Computed values

Formula	Symmetry	System	Theory	Remark	Indium-115 isotropic HFC constant [MHz]	¹¹⁵In anisotropic HF coupling A<sub>aniso</sub> (A∥ = A<sub>iso</sub> + 2A_aniso) [MHz]
c-indium(III) oxide	-	O<sub>i</sub>, charge +1, spin 1/2, about C1 symmetry, nucleus: In with 6 O at 2.13 to 2.25 Å, 4.85 Å from the atom with the most spin	r2SCAN on HSE06 geometries	the isotropic part lacks core polarization	-8.57	0.76
IGZO	P2/m, No. 10	F<sub>i</sub>-H<sub>i</sub> associate, Ga and Zn ordered in rows, charge +1, spin 1/2, about C1 symmetry, nucleus: In with 6 O at 2.15 to 2.26 Å, 3.16 Å from the atom with the most spin	PBEsol on HSE06 geometries	a lower, rearranged state exists; the isotropic part lacks core polarization	-14.1	-0.19